DFT results

hexagonal MnOs<sub>6</sub>Tc (P-6m2)
functional: r2SCAN meta-GGA
bulk modulus K: 359 GPa